Computed values

cubic Th3Sb4 (I-43d, no. 220), temperature: 600, bands: hse06, carriers: electrons, doping: 19 by AMSET without the carriers' screening of phonons (r²SCAN's bands fitted to HSE06's, with spin-orbit coupling) -> AMSET electron mobility along the second-best axis at 600 K 187 cm² V⁻¹ s⁻¹, relative contribution of polar optical phonons to electron scattering in the pure crystal at 600 K 96 %, Fröhlich scattering rate for electrons in the pristine material at 600 K 26.9 per ps